Computed values

When the reaction SiH4(g) + H* → SiH3* + H2(g) (exchange with a surface group; the molecule's Si atom gives one of its own H atoms to the leaving group, and takes the surface's) at a surface Ge atom on hydrogen-passivated germanium (001) surface with 2×1 periodicity (2.56 nm² cell) is calculated with r2SCAN+rVV10, the ZPE shift of the forward reaction barrier, from the adsorbed state is -0.13 eV, the zero-point energy correction to the transition-state energy relative to the separated reactants is -0.09 eV, the change in the pre-reaction adsorption energy on including ZPE is 0.04 eV and the change in the reaction energy on including ZPE, for separated reactants going to separated products is -0.09 eV.
When the etch step *RuO2 + *F → RuO2F(g) (the Ru is an adatom, and takes F from the terrace) on F-covered Ru(0001) (1.0 F atoms per nm² on the terrace) (1.01 nm² cell) is calculated with r2SCAN+rVV10 (remark: not checked against measurements; the open-shell product is less sure), the ΔE_r for forming the separated products is 4.90 eV and the ΔE_des of the gaseous product is 5.08 eV.
We ran r²SCAN on an O atom (bonded to 3 Ga; 3.38 Å from the defect) at interstitial H (charge -1; as H on metal; nearest metals Ga at 1.6 Å, Zn at 2.0 Å, Zn at 2.4 Å, Ga at 3.1 Å and Zn at 3.1 Å) in a-InGaZnO4 model prepared by cooling at 3 K/ps (remark: not checked against measurements; a learned potential made the glass; usually not the lowest form at this charge; without the cell's charged background, about 0.2 eV higher per unit of positive charge; with the core hole its sign may differ) and found that its initial-state O 1s binding energy relative to the average for oxygen in the defect-free film is -0.04 eV and its initial-state O 1s core-level binding energy shift relative to the same atom in the defect-free structure is -0.24 eV.
When Si–Si bond cleavage by water in the Si cluster model Si(OH)F2-SiH3 in the aqueous phase (3 further explicit waters, in pure water, associative path) is calculated with PBE0-D3(BJ)/SMD//B3LYP-D4 (remark: this method missed its lab check), the Gibbs energy of activation at 25 °C taken as the largest increase from the reactants or any preceding minimum is 90.3 kJ mol⁻¹ and the log10 of the pseudo-first-order Eyring rate constant per bond in s⁻¹ at 25 °C in pure water is -3.0.
When the reaction Ni(dmap)2(g) + Si2H6(g) → NiSi2(s) + 2 CH3N(CH3)CH2C(CH3)O(g) + 4 H2(g) (dmap: 1-dimethylamino-2-propoxide) is calculated with optB88-vdW//rev-vdW-DF2 (remark: this method missed its lab check, putting depositions too far uphill), the reaction energy (electronic) is -0.12 eV, the ΔG at 200 °C with each gas at 1 bar is -3.35 eV, the ΔG at 300 °C with each gas at 1 bar is -3.93 eV and the ΔG at 400 °C with each gas at 1 bar is -4.52 eV.
When an arsenic atom occupying a titanium lattice site (As_Ti) in rutile (TiO2) is calculated with DD-RSH-CAM (remark: a charge may not be stable; this method missed its lab check on levels), the ZPL position for hole capture by a center of charge 0 is 3.25 eV, the reorganisation energy λ for hole capture by a centre of charge 0 is 1.01 eV, the average phonon energy for hole capture in charge state 0 is 80 meV, the HR factor S, lower limit (h⁺ capture, charge state 0) is 12.7, the ΔE_b (classical, nonradiative hole capture, q = 0) is 1.24 eV and the peak photon energy emitted if hole capture by the 0 charge state is radiative is 2.24 eV.
We ran optB88-vdW//rev-vdW-DF2 on the reaction Mo((CH3)3CN)2(N(CH3)2)2* → Mo(CH3C(CH2)(CH3)N)((CH3)3CN)(N(CH3)2)2* + H* on Mo(110) precovered with 9.1 O per nm² (1.75 nm² cell) (remark: the same calculation in rev-vdW-DF2 missed its lab check on clean surfaces' barriers) and found that its E_TS relative to the gas-phase reactant is -1.69 eV and its change in apparent activation energy relative to the clean surface, both measured from the gas phase is 2.13 eV.
We ran r2SCAN+rVV10 on (cyclopentadienyl)tris(dimethylamido)hafnium adsorbed on a full inhibitor layer of C6H6 (bound by C6H6 → C6H5* + ½ H2; 2.7 per nm²) on bare W(110) (1.48 nm² cell) and found that its minimum molecule–inhibitor H–H distance is 2.18 angstrom, its height of the precursor Hf atom above the topmost heavy atom of the undisturbed layer is 3.9 angstrom and its sum of the Bader net atomic charges over the adsorbed molecule is -0.01 e.
We ran rev-vdW-DF2//r2SCAN+rVV10 on the reaction O-H* + Ru(tmm)(CO)3 → O-Ru(CO)3(tmm·H)* (Ru(tmm)(CO)3 = tricarbonyl(trimethylenemethane)ruthenium) on wurtzite CoO(0001) with 5.7 bridging OH per nm² (a model of native cobalt oxide) (1.40 nm² cell) (remark: not checked against measurements; this method nearly closes the oxide's gap) and found that its E(adsorbed products) − E(separated reactants) is -0.27 eV.
We ran r2SCAN+rVV10 on a single Mo adatom on Cu(110) under 1.5% of biaxial compression (remark: this method missed its lab check on metal adatoms; the adatom is metastable, as it's lower once it enters or rearranges the surface; functionals disagree on its spin) and found that its ΔE_ads from the free atom (negative = exothermic) is -3.012 eV.
We ran ωB97M-V//ωB97X-D3(BJ) on gaseous Ge(allyl)Me3 (name: (allyl)trimethylgermane) and found that its C 2p character of the vertically ionized orbital is 84 %, its Ge 4p character of the vertically ionized orbital is 8 %, its H 1s character of the vertically ionized orbital is 4 % and its RMS radius of the vertically ionized orbital is 2.0 angstrom.
We ran transition-state theory with Eckart tunneling on PBE0-D3(BJ)//ωB97X-D3(BJ) on the gas-phase reaction Ru(C2H5)Cp(CO)2 + B(OH)(OSiH3)2 → Ru(OB(OSiH3)2)Cp(CO)2 + C2H6 (second reactant: a molecular model of boron's hydroxyl; surface modeled: silica) (remark: not checked against measurements) and found that its log10 k_HPL at 100 °C (k in cm³/molecule/s) is -37.3, its log10 k_HPL at 200 °C (k in cm³/molecule/s) is -32.8, its log10 k_HPL at 300 °C (k in cm³/molecule/s) is -29.9 and its log10 k_HPL at 400 °C (k in cm³/molecule/s) is -27.8.
When a free-standing (110) slab of polar orthorhombic (Pca21) HfO2 with 4 cation layers (polar axis c, bare) is calculated with r2SCAN+rVV10 (remark: not checked against measurements), the γ_surf (mean of both faces) is 2.0 J m-2, the ΔE vs. bulk monoclinic (P21/c) is 1175.9 meV per cation, the ΔE_bulk of the parent phase relative to the m-phase (P21/c) is 44.8 meV per cation and the vacuum-level difference ΔE_vac between the two sides (absolute value) is 0.00 eV.
We ran a collision-limit estimate on ωB97M-V//PBE0-D3(BJ) on the gas-phase reaction Cu(allyl) → Cu + allyl (remark: not checked against measurements) and found that its log10(k∞,max/s⁻¹) at 200 °C is -3.8, its log10(k∞,max/s⁻¹) at 300 °C is -0.4 and its log10(k∞,max/s⁻¹) at 400 °C is 1.9.
We ran HSE on Nb on Si's site in α-quartz SiO2 [P3221] (net spin 2 μB at charge -1 and 1 μB at charge -2) (remark: a lower electronic state was found; such energies were too low in their lab check) and found that its vertical photoionization energy for electron emission from charge state -2 is 4.06 eV and its vertical photoluminescence energy for hole capture at charge -2 is 3.77 eV.
When the gas-phase dissociative electron attachment e⁻ + Ru(PhEt)(dmbd) → Ru(dmbd)⁻ + PhEt (PhEt: ethylbenzene, dmbd: 2,3-dimethylbutadiene) is calculated with PBE0-D3(BJ)//ωB97X-D3(BJ) (remark: not checked against measurements), the reaction threshold energy from thermochemistry at 0 K is 2.73 eV.